| compound | symmetry | case | method | remark | result |
|---|---|---|---|---|---|
| bare Co(0001) surface | - | ordered monolayer of the thiol C6H5F9S (R-SH → RS* + ½ H2, R = 1H,1H,2H,2H-perfluorohexyl) | rev-vdW-DF2 | this kind of calculation missed its lab check | molecular areal density of lowest energy per molecule (candidates 2.72, 3.17 and 3.81) 3.81 molecules/nm² |
| gaseous WOCl4(py) | - | name: tetrachlorooxo(pyridine)tungsten | binary-encounter-Bethe (BEB) theory on Hartree-Fock orbitals with an ωB97M-V threshold | not checked against measurements | total electron impact ionisation cross-section at 100 eV 27.2 Å²; total electron impact ionisation cross-section at 200 eV 21.8 Å²; total electron impact ionisation cross-section at 500 eV 12.9 Å²; total electron impact ionisation cross-section at 1000 eV 7.85 Å² |
| AlN(0001) surface with three F atoms per four surface Al atoms | - | surface F atom (bonded to Al; 0.1 Å below the adsorbate-free surface's top heavy atom; one of 4 alike) beside intact adsorbed Hf(NMe2)4, at a coverage of 1.00/nm² | r2SCAN ΔSCF on r2SCAN+rVV10 geometries | its lab check passed, but had no case like this; the slab has an unscreened polarization field; partly dissociated, with a bond stretched by over 18%; the slab's own field lowers the top's lines by roughly 0.55 eV against the substrate's; a bond of the surface opens | EB(F 1s) (adsorbate-free surface E_vac = 0, calibrated to one experimental line) 690.37 eV |
| monoclinic As2Te3 | - | Nb_As, 4i lattice site, nearest-neighbour shell of 6 Te atoms, mean separation 2.87 Å | hybrid DFT (HSE06) | this charge state isn't settled | nearest-neighbour distance dNN of Nb (neighbour: Te), charge +2 2.57 Å; off-center displacement of Nb (charge state +2) 0.06 Å; nearest-neighbour distance dNN of Nb (neighbour: Te), charge +1 2.73 Å; off-center displacement of Nb (charge state +1) 0.21 Å; nearest-neighbour distance dNN of Nb (neighbour: As), charge -2 2.60 Å; off-center displacement of Nb (charge state -2) 0.68 Å |
| β-Si3N4(0001) with 6.0 NH2 and 6.0 NH per nm² | - | band of the N-H stretch of weakly hydrogen-bonded NH bonded to two Si (one mode per cell) at the reacting site after the step Ru(chd)(CO)3 → Ru(chd)(CO)2* + CO (chd = 1,3-cyclohexadiene), 1.5 nm² cell | r2SCAN+rVV10 | such values missed their lab check in r2SCAN+rVV10; the product may have lower forms | harmonic normal-mode frequency 3457 cm-1; harmonic vibrational frequency upon H-to-D isotopic substitution 2525 cm-1 |
| lanthanum- and hydrogen-doped tetragonal Hf0.5Zr0.5O2 (space group P42/nmc) with La on 3.12% of the cation sites and H on 1.56% of the anion sites | - | fully relaxed Zr16Hf15LaO63H supercell, one special quasi-random structure | r2SCAN+rVV10 | not checked against measurements | mean optical dielectric constant 4.93 |
| a single Bi adatom at a close-packed step of Pt(100) | - | - | RPBE | - | energy at the lower step edge relative to the terrace 0.093 eV |
| polar orthorhombic Hf0.5Zr0.5O2 with Sn substituting for 6.25% of the cations | - | lattice-matched to the polar phase's (001) plane under -2% biaxial strain, own minimum-energy orientation, cation disorder from a single Hf15Zr15Sn2O64 SQS | r2SCAN+rVV10 | - | effective CN of Sn 6.4; mean interatomic distance from Sn to its bonded neighbors 2.110 Å; effective CN of Hf 6.7; mean interatomic distance from Hf to its bonded neighbors 2.131 Å; effective CN of Zr 6.7; mean interatomic distance from Zr to its bonded neighbors 2.144 Å |
| Si-Ge bond oxidation of the SiGe model cluster SiH2(OH)-GeH3 by aqueous peroxyacetic acid/HF | - | 3 extra explicit H2O, preassociated etchant at 1 mol/L, multistep oxidation | PBE0-D3(BJ)/SMD//B3LYP-D4 | this method missed its lab check; ωB97M-V's barriers for Ge and SiGe are far above those from measured etch rates | Gibbs free energy barrier at 25 °C (largest rise from the reactants or any preceding minimum) 80.0 kJ mol⁻¹; log10 of the Eyring rate constant per bond (s⁻¹) at 25 °C and 1 M preassociated etchant -1.2 |
| rhombohedral Bi2Te3 | R-3m | Ge_Bi | DD-RSH-CAM | this method missed its lab check | highest stable defect charge state 0.00 e; minimum stable charge q_min -1 e |
| first transition state encountered when aqueous F⁻ breaks the Si-O bond of Si(OSiH3)F2-OSiH3 (a cluster representing SiO2) | - | 1 further explicit water, etchant at 1 mol/L, associative path; at this point: Si-F forms | ωB97M-V/SMD//B3LYP-D4 | - | Wiberg bond index (WBI) for the Si-O bond to the departing group 0.77; IAO net charge q(Si) of the central atom 2.07 e; IAO-derived partial atomic charge on the O being displaced -1.02 e; Si-F WBO (bond being formed) 0.04 |
| ZnO | - | S_O-N_O pair, global-minimum configuration found for each charge state | hybrid DFT (HSE06) | not checked against measurements | shift of the defect formation energy on -1.5% hydrostatic volume change, q = +1, Fermi level pinned at the valence band maximum 208 meV; shift of the defect formation energy on +1.5% hydrostatic volume change, q = +1, Fermi level pinned at the valence band maximum -213 meV; change in defect formation energy at -2% biaxial strain in the (001) plane for charge state +1, with the Fermi level at the VBM 123 meV; change in defect formation energy at +2% biaxial strain in the (001) plane for charge state +1, with the Fermi level at the VBM -210 meV; change in defect formation energy at -1% strain under uniaxial stress along [100] for charge state +1, most favorable orientation, Fermi level at the VBM -51 meV; change in defect formation energy at +1% strain under uniaxial stress along [100] for charge state +1, most favorable orientation, Fermi level at the VBM -75 meV |
| 4H-SiC | P63mc | Cl on C's site next to N on C's site, 4H polytype, charge -1, spin 1/2, on the hexagonal site of C and the hexagonal site of C, about C1 symmetry, nucleus: Si with 4 C at 1.88 to 1.89 Å, 2.68 Å from the atom with the most spin | PBEsol on HSE06 geometries | rough, as it's sensitive to the k-mesh; the isotropic part lacks core polarization | ²⁹Si isotropic hyperfine coupling constant -35.5 MHz; A_dip(²⁹Si) (A∥ = A_iso + 2A_dip) -1.57 MHz |
| amorphous Ga-Zn oxide (Ga:Zn = 1:1) | - | Ga atom (bonded to 4 O at 1.81 to 1.88 Å) (the higher in coupling of 2 such), defect-free, quenched sample 7 | r2SCAN with semicore states | such values missed their lab check; a learned potential made the glass | ⁷¹Ga quadrupolar coupling constant C_Q 18.2 MHz |
| bare GaAs(110) | - | surface As atom (bonded to 2 Ga, and to O of the adsorbate; 1.2 Å above the adsorbate-free surface's top heavy atom) beside intact adsorbed O2, coverage 0.74 per nm² | r2SCAN ΔSCF on r2SCAN+rVV10 geometries | its lab check passed, but had no case like this; a bond of the surface opens | As 3d5/2 core-level shift with respect to the substrate line 0.78 eV; initial-state contribution to the As 3d5/2 core-level shift relative to the substrate peak 0.42 eV; final-state term of ΔEB(As 3d5/2) relative to the substrate peak 0.36 eV |
| Bi3SbTe6 | R-3m | interstitial Ag, an ordered alloy | DD-RSH-CAM | a lower state may be missing; this method missed its lab check | highest stable defect charge state 1 e; minimum stable charge q_min 0.00 e |